Calculated properties

According to r2SCAN, InAu2Ag3 in Pmmm has a ΔEf of -0.08 eV per atom.
According to DD-r²SCANH, Be2B2O5 in Cmc2_1 has a calculated Eg of 10.93 eV.
According to r²SCAN+rVV10, Rh2ScTmTe2 in I-42d (remark: 4f moments left out) has a net magnetization of 0.00 μB per atom.
According to r²SCAN+rVV10, InMg2SbTe2 in Pmn2_1 has a ρ of 4.41 g/cm3, an E_hull (compound itself excluded from the hull) of 35 meV atom⁻¹ and a crystal binding energy relative to isolated atoms of 3.06 eV per atom.
At the r2SCAN level, Cr4C3N in P-6m2 shows a net magnetization of 0.00 μB per atom.
At the Boltzmann equation in PET-MAD, on a structure that the potential relaxed and DFT didn't, with Ti's mass set to 121.8 level, TiMgSb2O8 in Cmmm (temperature: 300, grain: 20, mass of: Ti, mass: 121.8) shows an average lattice thermal conductivity at 300 K from the Boltzmann transport equation (machine-learned potential, mass of one element changed) of 18.90 W/(m K), a κL along the highest-κL direction with one element's mass modified (BTE, MLIP, 300 K) of 22.68 W/(m K), a lattice thermal conductivity along the least conductive direction at 300 K (BTE, machine-learned potential, atomic mass of one element changed) of 12.70 W/(m K), a κL,max/κL,min at 300 K with the mass of one element altered (MLIP, BTE) of 1.79, a directionally averaged lattice thermal conductivity of the isotopically pure crystal at 300 K from the Boltzmann transport equation using a machine-learned interatomic potential, with a modified mass for one element of 19.29 W/(m K) and a MLIP-BTE average phonon linewidth normalized by frequency at 300 K with mass substitution on one element of 1.06 %.
At the PBEsol, with HSE06's band energies level, 6H-silicon carbide in P6_3mc shows a product of the hole mobility and the 3/2 power of the relative DOS effective mass of 370 cm²/Vs and an in-plane hole mobility (ab plane of a tetragonal, trigonal or hexagonal crystal) of 140 cm²/Vs.
According to HSE06+D3, chalcopyrite copper aluminum ditelluride has an εs of 9.1.
According to r²SCAN+rVV10, GaInSe2 in P-6m2 (temperature: 300) has a lattice contribution to the c-axis thermal conductivity at 300 K from Boltzmann transport theory at the r2SCAN level of 0.86 W/(m K).
At the HSE06 level, Ge3Te5S in Cc shows a calculated minimum direct energy gap of 1.48 eV.
According to Boltzmann equation in PET-MAD, on a structure that the potential relaxed and DFT didn't, Zn3BeGe2AsP3Se2 in Pmm2 (temperature: 300) has a directionally averaged lattice contribution to the thermal conductivity at 300 K (MLFF + BTE) of 22.48 W/(m K), a highest principal lattice thermal conductivity at 300 K from the Peierls–Boltzmann equation with a machine-learned force field of 26.39 W/(m K), a lattice contribution to the thermal conductivity at 300 K, minimized over direction (Boltzmann equation, ML interatomic potential) of 14.92 W/(m K), a lattice thermal conductivity anisotropy ratio κ_max/κ_min at 300 K (BTE, machine-learned potential) of 1.77, a mean lattice contribution to the thermal conductivity at 300 K with all elements monoisotopic (Boltzmann equation, machine-learnt potential) of 24.25 W/(m K) and an average phonon broadening relative to mode frequency at 300 K from the BTE with a machine-learning force field of 0.68 %.
At the r2SCAN level, BeSnAsP in Cc shows a r2SCAN Boltzmann-transport lattice thermal conductivity κl along the best-conducting direction at 300 K of 29.37 W/(m K).
According to r2SCAN, AgCuZnSiTe4 in Pc has a ΔEf of -0.23 eV per atom.
According to r²SCANh, LaAsS in Pnma has a cell volume per atom of 24.2 Å^3/atom.
According to r2SCAN, PtRu4Re3 in P-6m2 has a ρ of 17.07 g/cm3, an E_hull (compound itself excluded from the hull) of 8 meV atom⁻¹, a crystal binding energy relative to isolated atoms of 6.82 eV per atom and an electronic density of states at the Fermi level N(EF) of 0.46 per eV per atom.
According to r2SCAN, rubidium magnesium hydride (RbMgH3) in P6_3/mmc has a ρ of 2.26 g/cm3, an E_hull (compound itself excluded from the hull) of 29 meV atom⁻¹ and a crystal binding energy relative to isolated atoms of 2.20 eV per atom.
At the r2SCAN level, Sn12Pt4Ca in Im-3 shows a ΔEf of -0.39 eV per atom.
According to Boltzmann equation in r²SCAN+U, iron tetrafluoride (FeF4) in Fdd2 (temperature: 300) (remark: without scattering by spins) has an isotropically averaged lattice contribution to the thermal conductivity at 300 K (DFT+U, r2SCAN functional) of 2.79 W/(m K), a lattice thermal conductivity along the least conductive direction at 300 K (BTE, r2SCAN+U) of 1.79 W/(m K) and a κ_lat anisotropy ratio (max/min) at 300 K from BTE calculations using r2SCAN with a Hubbard U correction of 1.97.
At the HSE06 level, tetragonal zirconium oxysulfide shows a ΔEf of -2.67 eV per atom.
At the r2SCAN level, HgS2 in Pnnm shows a net magnetization of 0.00 μB per atom.
At the r²SCANh level, orthorhombic CaGe2O5 shows a net magnetization of 0.00 μB per atom.
According to r²SCAN+rVV10, VMg3S4 in R-3m has a largest site-resolved magnetic moment of 2.39 μ_B, a μ_0M_s of 0.00 T and an energy gain of the FM state over the most stable alternative spin configuration of -105 meV per magnetic atom.
According to r2SCAN, Al2SiSe (110) in I-42d has a valence band maximum below the vacuum level of 5.31 eV.
At the r2SCAN level, MoC in I41md (spin-orbit: if heavy) shows a phonon-limited resistivity at 300 K along the most conductive direction (r2SCAN, with any spin-orbit correction) of 18.81 μΩ·cm, a ρ_max/ρ_min over directions (r2SCAN, SOC-corrected where applicable) of 2.37, a r2SCAN Ziman electron-phonon resistivity at 77 K, SOC-corrected where applicable of 0.98 μΩ·cm, a (1/ρ)(dρ/dT) of the phonon-limited resistivity at 300 K in r2SCAN with any SOC correction of 0.525 % per K, a Drude relaxation time at 300 K (r2SCAN, with any spin-orbit correction) of 45.8 fs and a Drude plasma energy at the r2SCAN level, with any correction for the spin-orbit interaction of 2.14 eV.